Calculated properties

MnCo5Sb in P4/mmm; DFT-PBEsol; volumetric mass density 9.224 g cm⁻³; mean distance to the closest neighbouring atom 2.407 Å; unit-cell parameter a 3.468 Å; cell parameter along the c axis 7.054 Å; average distance from the Co site to its first coordination shell 2.437 Å
Zr3TaSe8 in #166; rVV10; elastic stiffness c33 42.67 GPa; elastic stiffness c44 4.25 GPa; ν_H 0.303
Sc6MoO12 in #148; PET-OMat-S (machine-learned potential); B_0 160 GPa
EuCd2P2 in #164; DFT-PBEsol; average volume per atom 22.0 Å³ per atom
Ga2B2N3Sb in #160; r2SCAN+rVV10; volumetric mass density 5.833 g cm⁻³; mean distance to the closest neighbouring atom 1.786 Å; unit-cell parameter a 2.861 Å; cell parameter along the c axis 39.14 Å; average distance from the Sb site to its first coordination shell 2.650 Å
CoAg2PdIn2 in #156; MS-PBEl; mean density of states in a window of roughly ±0.2 eV centred on E_F 0.294 states/eV per atom; DOS spin polarization near E_F -7.87 %; largest atomic spin magnetic moment 1.852 μ_B
murdochite-type Mg6MnO8, +1% uniaxial strain parallel to [001]; DFT (LDA); net magnetic moment μ 0.20 μ_B/atom
MgWN2 in #194; MN12-L; effective mass of electrons 0.48 m_0